Computed values

When the (10-14) face of La2IrTe [R-3m, #166] is calculated with r²SCAN, the surface energy is 0.56 J/m2.
When the (10-10) face of Ca2SiO3(CN2) [P-62m, #189] is calculated with r²SCAN, the surface energy is 0.79 J/m2.
We ran r²SCAN+rVV10 on the (10-1) face of Sb4O4BrF3 [P2_1/m, #11] and found that its surface energy is 0.19 J/m2.
We ran r²SCAN+rVV10 on the (11-20) face of ZnGaAsS [R3m, #160] and found that its surface energy is 0.73 J/m2.